Calculated properties

Task: estimate the r2SCAN result for TiSiB [Pmmm].
Answer: density ρ 4.31 g/cm3, cohesive energy Ec 5.88 eV/atom and DOS at the Fermi level 0.325 per eV per atom

Task: estimate the r2SCAN result for InPaO4 [P4122, no. 91].
Answer: density ρ 8.91 g/cm3 and cohesive energy Ec 6.36 eV/atom

Task: estimate the r²SCAN+rVV10 result for CoMnSe3 [P-3, no. 147].
Answer: density ρ 6.13 g/cm3, energy above the lowest-energy combination of other phases 50 meV/atom, cohesive energy Ec 3.85 eV/atom and DOS at the Fermi level 0.23 per eV per atom

Q: What does r2SCAN give for Ti3WN6 [P63/mcm, no. 193]?
A: The density ρ is 6.26 g/cm3, the cohesive energy Ec is 6.00 eV/atom and the DOS at the Fermi level is 0.199 per eV per atom.

Task: estimate the r²SCAN+rVV10 result for Zn2AlO2(AsO4) [Pma2, no. 28].
Answer: density ρ 5.23 g/cm3, energy above the lowest-energy combination of other phases 28 meV/atom and cohesive energy Ec 4.75 eV/atom

Task: estimate the r2SCAN result for Ti2Nb7WTe4Se12 [P-6m2, no. 187].
Answer: density ρ 6.98 g/cm3, energy above the lowest-energy combination of other phases 33 meV/atom, cohesive energy Ec 4.85 eV/atom and DOS at the Fermi level 0.22 per eV per atom

Task: estimate the r2SCAN result for MoFe2 [Fd-3m, no. 227].
Answer: density ρ 8.85 g/cm3, cohesive energy Ec 4.84 eV/atom and DOS at the Fermi level 1.004 per eV per atom

Q: What does r2SCAN give for HfTi2O6 [P2/c, no. 13]?
A: The density ρ is 6.44 g/cm3, the energy above the lowest-energy combination of other phases is 13 meV/atom and the cohesive energy Ec is 7.11 eV/atom.

Task: estimate the r²SCAN+rVV10 result for Ti2AuZnSb3 [P63mc].
Answer: density ρ 7.86 g/cm3, energy above the lowest-energy combination of other phases 219 meV/atom, cohesive energy Ec 3.59 eV/atom and DOS at the Fermi level 0.37 per eV per atom

Q: What does r2SCAN give for LiLaY2TiO7 [P21, no. 4]?
A: The density ρ is 5.30 g/cm3, the energy above the lowest-energy combination of other phases is 66 meV/atom and the cohesive energy Ec is 6.69 eV/atom.

Task: estimate the r2SCAN result for Th7Hf3O20 [P1, no. 1].
Answer: density ρ 9.81 g/cm3, energy above the lowest-energy combination of other phases 56 meV/atom and cohesive energy Ec 7.93 eV/atom

Task: estimate the r²SCAN+rVV10 result for boron phosphate [P42/m, no. 84].
Answer: density ρ 2.83 g/cm3, energy above the lowest-energy combination of other phases 150 meV/atom and cohesive energy Ec 5.91 eV/atom
In experiments on BPO4 (high-cristobalite type, I-4), the density is 2.802 g/cm³ (X-ray density).

Q: What does r²SCAN+U+rVV10 give for NiCl2 [Fd-3m]?
A: The density ρ is 3.63 g/cm3.
In experiments on NiCl2 (R-3m), the density is 3.55 g/cm³.

Q: What does r2SCAN give for orthorhombic SrCuO2?
A: The density ρ is 5.34 g/cm3, the energy above the lowest-energy combination of other phases is -10 meV/atom and the cohesive energy Ec is 4.78 eV/atom.
As measured, SrCuO2 (Cmcm) has a density of 5.32 g/cm³ (single crystal, X-ray density).

Q: What does r2SCAN give for Fe6Ge2B [P-62m, no. 189]?
A: The density ρ is 7.96 g/cm3, the energy above the lowest-energy combination of other phases is 22 meV/atom, the cohesive energy Ec is 4.76 eV/atom and the DOS at the Fermi level is 0.51 per eV per atom.

Q: What does r²SCAN+U give for Fe2SiO5 [I41/amd, no. 141]?
A: The density ρ is 4.04 g/cm3 and the energy above the lowest-energy combination of other phases is 54 meV/atom.